First-principles data

r²SCAN+D3(BJ) gives HgAlSCl [P3m1] a computed energy gap of 1.68 eV. HSE06 gives VHfCa2N4 [P2/m, monoclinic] (remark: doubtful: a missing or small moment may come from starting with too little spin, or none) a computed energy gap of 0.00 eV.